Computed values

Task: estimate the PBE result for indium(I) oxide [Pn-3m, no. 224].
Answer: ΔE<sub>f</sub> -0.30 eV per atom

Q: What does r2SCAN+D3(BJ) give for Cd2SnZnO4 [Pm]?
A: The ΔE<sub>f</sub> is -1.29 eV per atom.

Task: estimate the PBEsol result for Ga3AsBi2 [P3m1].
Answer: ΔE<sub>f</sub> -0.01 eV per atom

Q: What does r2SCAN+SOC give for HgGeSb<sub>2</sub> [R3m, no. 160] (remark: doubtful: it includes the strain energy of another functional's geometry)?
A: The ΔE<sub>f</sub> is 0.12 eV per atom.

Task: estimate the LDA result for VHfSSe3 [P3m1] (spins ferromagnetic) (remark: doubtful: it includes the strain energy of another functional's geometry).
Answer: ΔE<sub>f</sub> -1.06 eV per atom

Q: What does PBEsol give for PbSrIr2O6 [P-6m2]?
A: The ΔE<sub>f</sub> is -1.20 eV per atom.

Q: What does PBEsol give for BaSrRu<sub>2</sub>O<sub>6</sub> [Amm2, no. 38]?
A: The ΔE<sub>f</sub> is -1.78 eV per atom.

Task: estimate the PET-OMat-S (machine-learned potential) result for HfZrSi<sub>3</sub>Ge [Cm, no. 8].
Answer: ΔE<sub>f</sub> -0.57 eV per atom